Q: What does r2SCAN+rVV10 give for Li3(TeO3)(OH) (P-3m1)?
A: The density ρ is 2.77 g cm⁻³, the E_hull (compound itself excluded from the hull) is 27 meV atom⁻¹ and the cohesive energy per atom is 4.08 eV per atom.

Q: What does r2SCAN+rVV10 give for LiEuAs (Pnma)?
A: The maximum atomic magnetic moment μ_max is 6.85 μ_B, the volume magnetization μ_0M is 1.27 T, the abs((N_↑ − N_↓)/(N_↑ + N_↓)) at E_F is 100 % and the ferromagnetic stabilization energy relative to the lowest competing magnetic order is 18 meV per magnetic atom.

Q: What does r2SCAN give for Mg4Se3 (P-43m)?
A: The magnetic moment is 0.00 Bohr magnetons per atom.

Task: estimate the HSE06 result for SrCeN2 (P4/nmm).
Answer: calculated band gap E_g 1.22 eV

Task: estimate the PBE result for Gd3ScS6 (Pmn2_1).
Answer: maximum atomic magnetic moment μ_max 6.89 μ_B, volume magnetization μ_0M 0.38 T and ferromagnetic stabilization energy relative to the lowest competing magnetic order -5 meV per magnetic atom

Task: estimate the r2SCAN+rVV10 result for TlBi2InTe4 (R-3m).
Answer: average volume per atom 33.8 Å³/atom

Q: What does r2SCAN give for Be3ZrS4 (P3m1)?
A: The elastic shear modulus is 63 GPa and the elastic modulus is 158 GPa.

Task: estimate the r2SCAN+rVV10 result for rhodium(III) oxide hydroxide (RhO(OH)) (P2_12_12_1).
Answer: average volume per atom 8.1 Å³/atom